Simulation summary

With r2SCAN, for the best-conducting or the mean polarisation, we obtain for MnFeSn₄ (I422) (remark: above a zero of ε1 at 0.44 eV that is too damped to count) a lowest plasmon energy ħω_p (highest-conductivity or averaged polarization) of 15.09 eV.

Calculations on TaGe (Pnma) with r2SCAN, for the best-conducting or the mean polarisation (remark: above a zero of ε1 at 1.35 eV that is too damped to count) yield a lowest plasmon energy ħω_p (highest-conductivity or averaged polarization) of 20.21 eV.

Calculations on Th₂Rh₂Hg (P4/mbm) with r2SCAN, for the best-conducting or the mean polarisation (remark: above a zero of ε1 at 0.86 eV that is too damped to count) yield a lowest plasmon energy ħω_p (highest-conductivity or averaged polarization) of 13.44 eV.

Calculations on Sc₄Bi₃Se (Cmmm) with r2SCAN, for the best-conducting or the mean polarisation (remark: above a zero of ε1 at 0.70 eV that is too damped to count) yield a lowest plasmon energy ħω_p (highest-conductivity or averaged polarization) of 15.79 eV.

With PBEsol, for the best-conducting or the mean polarisation, we obtain for TiNi₆Ga (P4/mmm) (wavelength: 555, thickness: 200) (remark: above a zero of ε1 at 0.36 eV that is too damped to count) a lowest plasmon energy ħω_p (highest-conductivity or averaged polarization) of 13.23 eV.

With r2SCAN, for the best-conducting or the mean polarisation, we obtain for Mn₅Ga (Cmmm) (remark: above a zero of ε1 at 1.69 eV that is too damped to count) a lowest plasmon energy ħω_p (highest-conductivity or averaged polarization) of 14.18 eV.

With r2SCAN, for the best-conducting or the mean polarisation, we obtain for Cu2Te3 (Pmma) (wavelength: 633, thickness: 10) (remark: above a zero of ε1 at 1.58 eV that is too damped to count) a lowest plasmon energy ħω_p (highest-conductivity or averaged polarization) of 16.35 eV.

Calculations on HoMnAl (Imma) with r2SCAN, for the best-conducting or the mean polarisation (remark: above a zero of ε1 at 4.02 eV that is too damped to count) yield a lowest plasmon energy ħω_p (highest-conductivity or averaged polarization) of 14.65 eV.

With r2SCAN, for the best-conducting or the mean polarisation, we obtain for CrV₂Te₄ (Cm) (remark: above a zero of ε1 at 0.36 eV that is too damped to count) a lowest plasmon energy ħω_p (highest-conductivity or averaged polarization) of 17.59 eV.

With r2SCAN+rVV10, for the best-conducting or the mean polarisation, we obtain for TlSn₂Se₃ (Immm) a lowest plasmon energy ħω_p (highest-conductivity or averaged polarization) of 1.25 eV.

With r2SCAN, for the best-conducting or the mean polarisation, we obtain for Np₂Ni₃Si₅ (Ibam) (remark: above a zero of ε1 at 0.99 eV that is too damped to count) a lowest plasmon energy ħω_p (highest-conductivity or averaged polarization) of 17.75 eV.

Calculations on Nb3W5 (Im-3m) with r2SCAN, for the best-conducting or the mean polarisation (remark: above a zero of ε1 at 2.21 eV that is too damped to count) yield a lowest plasmon energy ħω_p (highest-conductivity or averaged polarization) of 14.88 eV.

Calculations on Ag₂BiCuSe₄ (I-4) with r2SCAN, for the best-conducting or the mean polarisation (remark: above a zero of ε1 at 1.28 eV that is too damped to count) yield a lowest plasmon energy ħω_p (highest-conductivity or averaged polarization) of 14.78 eV.

With r2SCAN+rVV10, for the best-conducting or the mean polarisation, we obtain for RhAuBi₄ (P4/mmm) a lowest plasmon energy ħω_p (highest-conductivity or averaged polarization) of 13.87 eV.

With r2SCAN, for the best-conducting or the mean polarisation, we obtain for La₂O (R-3m) (remark: above a zero of ε1 at 3.19 eV that is too damped to count) a lowest plasmon energy ħω_p (highest-conductivity or averaged polarization) of 7.70 eV.

Calculations on Li₆CuIn₁₂ (R-3) with r2SCAN+rVV10, for the best-conducting or the mean polarisation yield a lowest plasmon energy ħω_p (highest-conductivity or averaged polarization) of 11.40 eV.

With r2SCAN, for the best-conducting or the mean polarisation, we obtain for W₂Mo₃Si₃ (Ibam) (remark: above a zero of ε1 at 0.52 eV that is too damped to count) a lowest plasmon energy ħω_p (highest-conductivity or averaged polarization) of 23.05 eV.

With r2SCAN, for the best-conducting or the mean polarisation, we obtain for ErAs (Fm-3m) (remark: above a zero of ε1 at 0.54 eV that is too damped to count) a lowest plasmon energy ħω_p (highest-conductivity or averaged polarization) of 11.52 eV.

Calculations on Sc₆SbSe₅ (C2/m) (wavelength: 633, thickness: 10) with PBEsol, for the best-conducting or the mean polarisation (remark: above a zero of ε1 at 1.68 eV that is too damped to count) yield a lowest plasmon energy ħω_p (highest-conductivity or averaged polarization) of 17.47 eV.

Calculations on BaGaBi₂ (C2/c) with r2SCAN, for the best-conducting or the mean polarisation (remark: above a zero of ε1 at 0.94 eV that is too damped to count) yield a lowest plasmon energy ħω_p (highest-conductivity or averaged polarization) of 10.70 eV.

Calculations on Heusler Co₂MnGa with r2SCAN, for the best-conducting or the mean polarisation (remark: above a zero of ε1 at 0.93 eV that is too damped to count) yield a lowest plasmon energy ħω_p (highest-conductivity or averaged polarization) of 16.10 eV.

Calculations on MgZr₂N₃ (Immm) with r2SCAN, for the best-conducting or the mean polarisation yield a lowest plasmon energy ħω_p (highest-conductivity or averaged polarization) of 2.14 eV.

With r2SCAN+rVV10, for the best-conducting or the mean polarisation, we obtain for Hf2Se (Pnnm) (wavelength: 633, thickness: 10) (remark: above a zero of ε1 at 1.25 eV that is too damped to count) a lowest plasmon energy ħω_p (highest-conductivity or averaged polarization) of 20.15 eV.

With r2SCAN, for the best-conducting or the mean polarisation, we obtain for KZr₅S₈ (C2/m) (remark: above a zero of ε1 at 0.35 eV that is too damped to count) a lowest plasmon energy ħω_p (highest-conductivity or averaged polarization) of 18.23 eV.